crystal & case & theory & remark & result \\
\hline
copper interstitial in amorphous Ru$_{50}$Ti$_{50}$ & atom relaxed after insertion at the largest voids, unweighted mean over sites & PBEsol on r²SCAN geometries & not checked against measurements; a learned potential made the glass; some hops don't start from their lowest state; the glass settled further at some sites & saddle-point solution energy of the lowest-barrier hop vs. bulk Cu 1.21 eV \\
niobium interstitial in amorphous Ru$_{50}$Ta$_{50}$ & atom relaxed after insertion at the largest voids, unweighted mean over sites & r²SCAN & not checked against measurements; a learned potential made the glass; other atoms move most in some hops & saddle-point solution energy of the lowest-barrier hop vs. bulk Nb 2.19 eV \\